Q: What does rev-vdW-DF2 give for cyclo[CH2CH2CH2CH2CH2CH]* on Si/Ti-terminated Ti5Si3(0001) (remark: the program warned about an electronic state)?
A: The nearest-neighbour C_ads–Ti_surf distance is 2.36 Å, the nearest-neighbour H_ads–Ti_surf distance is 2.06 Å and the maximum C-C bond length within the adsorbate is 1.55 Å.